Formula	Symmetry	Functional	Electronic density of states near the Fermi level (within about 0.2 eV) [states/eV per atom]	Average Fermi velocity [10⁵ m/s]
HfAu	Pm-3m	DFT (LDA)	1.195	4.009